trigonal PtS$_2$(0001) covered by rhombohedral AlF$_3$(0001)
functional: r²SCAN+rVV10 with HSE06 band edges
ΔE$_v$ (AlF$_3$ relative to PtS$_2$): -8.50 eV
ΔE$_c$ (AlF$_3$ relative to PtS$_2$): 1.05 eV

tetragonal TlInSe$_2$(100) covered by α-Mg$_3$Sb$_2$(10-11)
functional: r²SCAN+rVV10 with HSE06 band edges
ΔE$_v$ (Mg$_3$Sb$_2$ relative to TlInSe$_2$): 1.30 eV
ΔE$_c$ (Mg$_3$Sb$_2$ relative to TlInSe$_2$): 0.866 eV

tetragonal BaCu$_2$O$_2$(001) covered by rock-salt MgO(100), fit 2
functional: r²SCAN+rVV10 with HSE06 band edges
ΔE$_v$ (MgO relative to BaCu$_2$O$_2$): -1.02 eV
ΔE$_c$ (MgO relative to BaCu$_2$O$_2$): 3.09 eV

loellingite FeAs$_2$(010) covered by hexagonal AgCoO$_2$(10-14)
functional: r²SCAN+rVV10 with HSE06 band edges
ΔE$_v$ (AgCoO$_2$ relative to FeAs$_2$): -0.451 eV
ΔE$_c$ (AgCoO$_2$ relative to FeAs$_2$): 1.02 eV

K2PtCl6 (111) grown on WSe2 (0001)
functional: r²SCAN+rVV10 with HSE06 band edges
ΔE$_v$ (K$_2$PtCl$_6$ relative to WSe$_2$): -2.33 eV
ΔE$_c$ (K$_2$PtCl$_6$ relative to WSe$_2$): -0.819 eV

rhombohedral RbNdO$_2$(0001) covered by antifluorite Mg$_2$Si(110), fit 2
functional: r²SCAN+rVV10 with HSE06 band edges
remark: 4f levels left out
ΔE$_v$ (Mg$_2$Si relative to RbNdO$_2$): -0.0640 eV
ΔE$_c$ (Mg$_2$Si relative to RbNdO$_2$): -4.32 eV

orthorhombic BaGeO$_3$(001) covered by cubic CoO(100)
functional: r²SCAN+rVV10 with HSE06 band edges
ΔE$_v$ (CoO relative to BaGeO$_3$): 3.14 eV
ΔE$_c$ (CoO relative to BaGeO$_3$): 1.24 eV

rhombohedral CaCO$_3$(0001) covered by rhombohedral Ga$_2$O$_3$(0001)
functional: r²SCAN+rVV10 with HSE06 band edges
ΔE$_v$ (Ga$_2$O$_3$ relative to CaCO$_3$): -0.136 eV
ΔE$_c$ (Ga$_2$O$_3$ relative to CaCO$_3$): -2.63 eV

tetragonal AgLaOS(001) covered by orthorhombic Ag$_2$SO$_4$(001), fit 2
functional: r²SCAN+rVV10 with HSE06 band edges
ΔE$_v$ (Ag$_2$SO$_4$ relative to AgLaOS): -1.14 eV
ΔE$_c$ (Ag$_2$SO$_4$ relative to AgLaOS): -0.370 eV

tetragonal ZrO$_2$(001) covered by cubic BaZrO$_3$(110), fit 3
functional: r²SCAN+rVV10 with HSE06 band edges
ΔE$_v$ (BaZrO$_3$ relative to ZrO$_2$): 0.101 eV
ΔE$_c$ (BaZrO$_3$ relative to ZrO$_2$): -0.912 eV

F-43m BAs(110) on Amm2 BaTiO3(010)
functional: r²SCAN+rVV10 with HSE06 band edges
ΔE$_v$ (BAs relative to BaTiO$_3$): 3.15 eV
ΔE$_c$ (BAs relative to BaTiO$_3$): 1.38 eV

tetragonal Cu$_2$HgSiTe$_4$(103) covered by wurtz-stannite Cu$_2$ZnSiS$_4$(010)
functional: r²SCAN+rVV10 with HSE06 band edges
ΔE$_v$ (Cu$_2$ZnSiS$_4$ relative to Cu$_2$HgSiTe$_4$): -0.906 eV
ΔE$_c$ (Cu$_2$ZnSiS$_4$ relative to Cu$_2$HgSiTe$_4$): 1.10 eV

monoclinic TaON(100) covered by trirutile Bi$_2$MgO$_6$(101)
functional: r²SCAN+rVV10 with HSE06 band edges
ΔE$_v$ (Bi$_2$MgO$_6$ relative to TaON): -0.903 eV
ΔE$_c$ (Bi$_2$MgO$_6$ relative to TaON): -2.91 eV

orthorhombic La$_3$TaO$_7$(110) covered by monoclinic YTaO$_4$(010)
functional: r²SCAN+rVV10 with HSE06 band edges
ΔE$_v$ (YTaO$_4$ relative to La$_3$TaO$_7$): -2.21 eV
ΔE$_c$ (YTaO$_4$ relative to La$_3$TaO$_7$): -1.51 eV

rhombohedral Th$_3$N$_4$(0001) covered by rhombohedral RbHoSe$_2$(10-14)
functional: r²SCAN+rVV10 with HSE06 band edges
remark: 4f levels left out
ΔE$_v$ (RbHoSe$_2$ relative to Th$_3$N$_4$): -0.183 eV
ΔE$_c$ (RbHoSe$_2$ relative to Th$_3$N$_4$): 0.146 eV

monoclinic NdCuS$_2$(001) covered by hexagonal GaS(0001)
functional: r²SCAN+rVV10 with HSE06 band edges
remark: 4f levels left out
ΔE$_v$ (GaS relative to NdCuS$_2$): -0.452 eV
ΔE$_c$ (GaS relative to NdCuS$_2$): -0.245 eV